Ag7Cu (I4/mmm) | MS-PBEl (remark: doubtful) | average DOS within approximately ±0.4 eV of the Fermi level 0.290 states/eV per atom
Ir6LiAl5 (Cmmm), +0.5% uniaxial strain along [001] | DFT (PBEsol) | average DOS within approximately ±0.4 eV of the Fermi level 0.206 states/eV per atom | uniaxial stress (+ tensile, − compressive) 1.623 GPa
Al5Mn3 (Cmmm), +1.5% biaxial strain in the (001) plane | MS-PBEl | average DOS within approximately ±0.4 eV of the Fermi level 0.424 states/eV per atom | largest single-site spin moment (m_max) 2.822 μB
Li13Pd2 (P-1) | DFT (r2SCAN) | average DOS within approximately ±0.4 eV of the Fermi level 0.341 states/eV per atom
CoFe5MnGe (P2/m), +2% biaxial strain in the (100) plane | HISS | average DOS within approximately ±0.4 eV of the Fermi level 0.265 states/eV per atom | spin polarisation near the Fermi level -32.06 % | largest single-site spin moment (m_max) 3.913 μB
PuGe2 (C2/c), +2.25% uniaxial strain along [001] | DFT (r2SCAN) | average DOS within approximately ±0.4 eV of the Fermi level 1.004 states/eV per atom | largest single-site spin moment (m_max) 5.077 μB | E_strained − E_unstrained 2.226 meV per atom | uniaxial stress (+ tensile, − compressive) 1.417 GPa
Bi3RuTi2O9 (C2/m) | DFT (PBEsol) | average DOS within approximately ±0.4 eV of the Fermi level 0.351 states/eV per atom
Li7Mg5Ni4Ag2 (Cm), +1% biaxial strain in the (001) plane, other dimensions held | hybrid DFT (HSE06) | average DOS within approximately ±0.4 eV of the Fermi level 0.320 states/eV per atom
SnHfTe4 (P-3m1) | rev-vdW-DF2 | average DOS within approximately ±0.4 eV of the Fermi level 0.448 states/eV per atom
Y2Ta3S6 (R32) | AM05 | average DOS within approximately ±0.4 eV of the Fermi level 0.583 states/eV per atom
NiCo2Fe3Mn6 (Cm), +1.5% biaxial strain in the (001) plane, other dimensions held | DFT (PBEsol) | average DOS within approximately ±0.4 eV of the Fermi level 1.380 states/eV per atom | E_strained − E_unstrained 9.865 meV per atom | mean in-plane normal stress in the tension-positive convention 9.936 GPa
TaLu6O12 (R-3) | vdW-DF2 | average DOS within approximately ±0.4 eV of the Fermi level 0.476 states/eV per atom
HfNbPt2S8 (P2/m) | rev-vdW-DF2 | average DOS within approximately ±0.4 eV of the Fermi level 0.384 states/eV per atom
GaIn5NAs5 (Cm), at 4 GPa | TM | average DOS within approximately ±0.4 eV of the Fermi level 0.106 states/eV per atom
GaAlAg6Mg8 (I4/mmm) | DFT (PBEsol) | average DOS within approximately ±0.4 eV of the Fermi level 0.300 states/eV per atom
In2PdNi (Pmmm), Pmmm order | rMGGAC | average DOS within approximately ±0.4 eV of the Fermi level 0.373 states/eV per atom